Simulation summary

We ran PBE on NbZrPb₂O₆ (Fm3̄m) (+1.5% [110]/[001] shear strain) and found that its mean distance to the nearest neighbour is 2.189 Å, its shortest distance from Pb to its first shell of neighbours is 2.817 Å and its longest distance from Pb to its first shell of neighbours is 3.022 Å.
When MnGa (P4/mmm) (lattice fixed to that of NiMn) is calculated with PBEsol, the mean distance to the nearest neighbour is 2.476 Å and the mean distance from the Ga site to its 12 nearest neighbours is 2.493 Å.
We ran PBEsol on Ga₄VNbSc₂Sb₄ (C222) (lattice fixed to that of Sc₂NbVAl₄Sb₄) and found that its mean distance to the nearest neighbour is 2.772 Å and its mean distance from the Ga site to its first shell of neighbours is 3.081 Å.
When PtSb₂ (Pa3̄) (lattice fixed to that of PtBi₂) is calculated with PBEsol, the mean distance to the nearest neighbour is 2.787 Å and the mean distance from the Sb site to its 4 nearest neighbours is 2.817 Å.
We ran PBE on SnWO₄ (P4/mmm) (biaxially strained by +2.4% in the (110) plane, cell otherwise fixed) and found that its mean distance to the nearest neighbour is 2.185 Å, its shortest distance from O to its first shell of neighbours is 2.162 Å and its longest distance from O to its first shell of neighbours is 2.857 Å.
When a sheet of CuAlAsI (+2.4% biaxial strain in its plane) is calculated with PBE, the mean distance to the nearest neighbour is 2.500 Å, the height between the outermost atoms is 3.942 Å, the shortest distance from As to its first shell of neighbours is 2.315 Å and the longest distance from As to its first shell of neighbours is 2.459 Å.
We ran PBEsol on an isolated sheet of SnZnCl₆ and found that its mean distance to the nearest neighbour is 2.451 Å, its height between the outermost atoms is 2.811 Å, its lattice constant a is 6.231 Å and its mean distance from the Sn site to its 6 nearest neighbours is 2.453 Å.
When Ge₄SSe₃ (Pm) (-2.25% [010] uniaxial strain, lateral dimensions fixed) is calculated with rev-vdW-DF2, the mean distance to the nearest neighbour is 2.531 Å, the shortest distance from Ge to its first shell of neighbours is 2.444 Å and the longest distance from Ge to its first shell of neighbours is 2.611 Å.
We ran PBE+D3(BJ) on Mo₂VS₃Se₃ (P3m1) (lattice fixed to that of NbMo₂S₃Se₃) and found that its mean distance to the nearest neighbour is 2.436 Å and its mean distance from the V site to its 6 nearest neighbours is 2.427 Å.
When NaAgO (I4/mmm) (+2% uniaxial strain along [001], other dimensions held) is calculated with PBE, the mean distance to the nearest neighbour is 2.187 Å, the shortest distance from Na to its first shell of neighbours is 2.393 Å and the longest distance from Na to its first shell of neighbours is 2.411 Å.
We ran PBE on Mo₅W₃N₈ (Cm) (+1.5% [001] uniaxial strain, lateral dimensions fixed) and found that its mean distance to the nearest neighbour is 2.170 Å, its shortest distance from Mo to its first shell of neighbours is 2.150 Å and its longest distance from Mo to its first shell of neighbours is 2.292 Å.
We ran PBE on PbGe (F4̄3m) (lattice fixed to that of SnGe) and found that its mean distance to the nearest neighbour is 2.694 Å and its mean distance from the Pb site to its 4 nearest neighbours is 2.694 Å.
When Cs2PbSnI6 (P4/m) (-3.6% biaxial strain in the (001) plane, other dimensions held) is calculated with PBEsol, the mean distance to the nearest neighbour is 3.201 Å, the shortest distance from Cs to its first shell of neighbours is 3.757 Å and the longest distance from Cs to its first shell of neighbours is 4.126 Å.
When an isolated sheet of Sc₂Se₃ is calculated with PBEsol, the mean distance to the nearest neighbour is 2.581 Å, the height between the outermost atoms is 5.384 Å, the lattice constant a is 3.791 Å, the lattice constant b is 9.325 Å and the mean distance from the Sc site to its first shell of neighbours is 2.665 Å.
We ran PBEsol on TiTaNbN3 (I4mm) (on the lattice of TiTaNbC3) and found that its mean distance to the nearest neighbour is 2.157 Å and its mean distance from the N site to its 6 nearest neighbours is 2.202 Å.
When CdRbSb (P4/nmm) (biaxially strained by +2.4% in the (001) plane, cell otherwise fixed) is calculated with r²SCAN, the mean distance to the nearest neighbour is 3.267 Å, the shortest distance from Cd to its first shell of neighbours is 3.014 Å and the longest distance from Cd to its first shell of neighbours is 3.014 Å.